First-principles data

compound & space group & system & method & result & experiment \\
\hline
W$_{2}$GeSi$_{3}$ & Fdd2 & tin atom occupying a silicon lattice site (next to 3 Ge, 2 Si and 5 W), site fraction 1/12 & LDA & near-Fermi-level density of states (DOS, window half-width ≈ 0.4 eV) 0.175 states/eV per atom & - \\
Hf$_{2}$N$_{2}$S & P6$_{3}$/mmc & (11$\bar{2}$0)-oriented surface, d$_{slab}$ = 3.6 Å & revPBE & E$_{vac}$ − E$_{CBM}$ 4.01 eV & - \\
HgAl$_{2}$Te$_{4}$ (mercury aluminum telluride) & C2 & - & PBEsol & lattice parameter a 8.664 Å; cell parameter along the b axis 11.78 Å; c-axis lattice parameter 6.129 Å; theoretical density 5.740 g/cm^3; average distance from each atom to its closest neighbor 2.661 Å; mean separation ⟨d⟩ between aluminum and its 4 closest neighbors 2.637 Å & HgAl2Te4 (defect chalcopyrite, I-4): density 5.81 g/cm³ (structure assignment marked uncertain) \\
In8AlGaP2As8 & Pm & - & PET-OMat-S (machine-learned potential) & V/N 27.8 A^3/atom & - \\